Task: estimate the DFT-r2SCAN result for interstitial Ga (Ga_i) in ZnGaInO4 (P2/m, monoclinic) (ordered Ga/Zn rows, defect charge +1, site: In, nearest neighbors: 6 × O at 2.15–2.21 Å) (remark: metastable, as the same atoms form a lower defect).
Answer: mean Bader charge on 2 O atoms at 5.5 Å from the defect centre -1.30 e, mean Bader charge on 2 O atoms at 5.6 Å from the defect centre -1.30 e and net Bader charge of one zinc atom located 5.7 Å from the centre of the defect 1.32 e